Q: What does r2SCAN give for NbN [P63mc]?
A: The energy of formation is -0.93 eV per atom.
In experiments on NbN (phase not stated), the formation enthalpy is -59 kcal/mol (298 K).